crystal; space group; system; functional; remark; result; measured
(21-1)-oriented monoclinic Ge4Nb2Ta3 surface; P2_1/c, no. 14; -; r2SCAN meta-GGA; perhaps lowered by a distortion; surface energy σ 1.70 J/m2; -
rhombohedral MgSi5Sn18Zr30; R-3m, no. 166; -; r2SCAN meta-GGA; -; atomic volume 21.4 Å³/atom; -
(110)-oriented tetragonal Co5Fe4 surface; I4/mmm, no. 139; -; r2SCAN meta-GGA; -; workfunction 4.92 eV; -
tetragonal SbSi2Ti5; I4/mcm, no. 140; -; r2SCAN meta-GGA; -; formation energy -0.74 eV/atom; -
rhombohedral B2CaGa2O7; R32, no. 155; -; r2SCAN+U, scaled to measurement; -; photoluminescence (PL) emission energy of divalent manganese from r2SCAN with a Hubbard U correction 2.16 eV; -
TlSc15Ta16O64; C2; -; r2SCAN meta-GGA; -; formation energy -3.40 eV/atom; -
monoclinic BN3Ti6; P2_1/m, no. 11; neutral vacant N site, N-rich; r2SCAN meta-GGA; -; formation energy E_f 4.15 eV; -
rhombohedral AuN12Ta11; R32, no. 155; -; r2SCAN meta-GGA; -; formation energy -1.08 eV/atom; -
Tl3Sb2Cl9; Pnma; -; r2SCAN+rVV10; -; "ρ_calc 4.68 g/cm3; energy relative to competing phases 24 meV atom⁻¹; cohesive energy 2.89 eV/atom"; -
(021)-oriented orthorhombic In3La2Rh4 surface; Cmce, no. 64; -; r2SCAN meta-GGA; -; workfunction 3.21 eV; -
(10-10)-oriented hexagonal Pt5Sr surface; P6/mmm, no. 191; -; r2SCAN meta-GGA; -; surface energy σ 1.56 J/m2; -
rhombohedral Al4C3; R-3m; -; revTPSS; -; formation energy -0.15 eV/atom; formation enthalpy = -51.6 kcal/mol (298 K)